Formula & Symmetry & System & Functional & Remark & Result \\
\hline
hexagonal GaAu$_2$Mg(10$\bar{1}$0) slab & P6$_3$/mmc & 11.4 Å thick layer & DFT-LDA & - & density of states within about 0.2 eV of the Fermi level 0.344 states/eV per atom \\
tetragonal Ni$_3$Rh$_4$Ge(100) slab & I4/mmm & 5.7 Å thick layer & r2SCAN meta-GGA & - & density of states within about 0.2 eV of the Fermi level 1.002 states/eV per atom; spin polarisation near the Fermi level -46.50 %; largest spin moment on one atom 1.145 μB \\
monoclinic Ga$_3$Pd$_2$Mg$_2$(001) slab & C2/m & 12.4 Å thick layer & r2SCAN meta-GGA & doubtful & density of states within about 0.2 eV of the Fermi level 0.332 states/eV per atom \\
tetragonal Zn$_4$Pt$_2$Sr(100) slab & P4$_2$/mnm & 11.5 Å thick layer & HSE06 hybrid DFT & - & density of states within about 0.2 eV of the Fermi level 0.280 states/eV per atom \\
CaPd2Sn & Pmmn & - & DFT-LDA & - & density of states within about 0.2 eV of the Fermi level 0.438 states/eV per atom \\
trigonal CuBaO$_2$(10$\bar{1}$0) slab & P3$_1$21 & 11.4 Å thick layer & GGA-PBEsol & - & density of states within about 0.2 eV of the Fermi level 0.559 states/eV per atom \\
orthorhombic NiNbTa(100) slab & Fddd & 3.8 Å thick layer & GGA-PBEsol & doubtful: the average over energy may be far from the value at the Fermi level itself, and can even change the other way & density of states within about 0.2 eV of the Fermi level 1.315 states/eV per atom \\
Ir$_8$Mg & - & film, in (110) orientation,, ~12 Å thick ({100} of the parent cubic lattice) & HISS & - & density of states within about 0.2 eV of the Fermi level 0.733 states/eV per atom \\
Ru3GaAl2 & Cmmm & (010) surface, 12.6 Å film & r²SCAN+SOC & - & density of states within about 0.2 eV of the Fermi level 0.918 states/eV per atom \\
orthorhombic gersdorffite (NiAsS) & - & (100) face, 11.2 Å thick layer & DFT-LDA & - & density of states within about 0.2 eV of the Fermi level 0.495 states/eV per atom \\
orthorhombic VTi$_2$Si$_3$(010) slab & Amm2 & 9.3 Å thick layer & HISS & - & density of states within about 0.2 eV of the Fermi level 0.401 states/eV per atom \\
monoclinic Zn$_2$Cu$_4$Y$_3$(010) slab & C2/m & 6.4 Å thick layer & GGA-PBEsol & - & density of states within about 0.2 eV of the Fermi level 0.704 states/eV per atom \\